CoPdB2 (P21/c), +2% uniaxial strain along [010], other dimensions held | BEEF-vdW | average DOS within approximately ±0.4 eV of the Fermi level 0.487 states/eV per atom
Ag2 Cr1 Pd9 (P4/mmm), AFM stacking of FM (001) layers | r²SCAN | average DOS within approximately ±0.4 eV of the Fermi level 1.059 states/eV per atom | max. atomic spin moment ms 3.386 μB | energy relative to the FM-initialized state 22.01 meV per Cr atom
TaNbMo12 (R-3), +1.5% biaxial strain in the (0001) plane | vdW-DF2 | average DOS within approximately ±0.4 eV of the Fermi level 0.596 states/eV per atom
FeGa (Pm-3m) | PBEsol+SOC | average DOS within approximately ±0.4 eV of the Fermi level 1.122 states/eV per atom | max. atomic spin moment ms 0.738 μB | maximum absolute site-resolved orbital moment m_orb 0.040 μB
Mo1 Nb1 O5 (P4/nmm) | SCAN | average DOS within approximately ±0.4 eV of the Fermi level 0.315 states/eV per atom
CoNi2Cu3Al6 (Pm), +4.5% biaxial strain in the (001) plane | r²SCAN | average DOS within approximately ±0.4 eV of the Fermi level 0.277 states/eV per atom | spin polarization near EF -14.66 % | max. atomic spin moment ms 1.027 μB
Ti3MoAl8 (Cm) | r²SCAN | average DOS within approximately ±0.4 eV of the Fermi level 0.463 states/eV per atom
Al2 Fe9 Ge1 (P-3m1) | r²SCAN | average DOS within approximately ±0.4 eV of the Fermi level 0.435 states/eV per atom | spin polarization near EF -24.88 % | modulus of rigidity (Hill average) 70.07 GPa | Young's modulus E in the Hill approximation 183.6 GPa | elastic tensor component C11 301.6 GPa | elastic tensor component C12 112.5 GPa